Formula & Symmetry & System & Functional & Result \\
\hline
GeSi3C3Sn & P3m1 & +1.6% uniaxial strain along [11-20] & DFT-PBE & lattice parameter a 3.405 Å; unit-cell edge length c 11.38 Å; theoretical density 4.482 g/cc; mean nearest-neighbour distance 1.969 Å; distance from tin to the closest atom in its first coordination shell 2.136 Å; longest Sn bond length in the first coordination shell 2.142 Å \\
Cu2MnSiTe4 & I-42m & at 4 GPa & DFT-PBEsol & lattice parameter a 5.884 Å; unit-cell edge length c 11.42 Å; theoretical density 6.054 g/cc; mean nearest-neighbour distance 2.505 Å; average distance from the Mn site to its 4 nearest neighbors 2.603 Å \\
In$_{2}$Pt$_{10}$CSe & Pmmm & - & DFT-PBE & lattice parameter a 4.136 Å; lattice parameter b 7.082 Å; unit-cell edge length c 7.722 Å; theoretical density 16.68 g/cc; mean nearest-neighbour distance 2.516 Å \\
Ti$_{2}$SrBaO$_{6}$ & Imm2 & - & DFT-PBEsol & lattice parameter a 5.595 Å; lattice parameter b 7.864 Å; unit-cell edge length c 5.609 Å; theoretical density 5.607 g/cc; mean nearest-neighbour distance 2.067 Å \\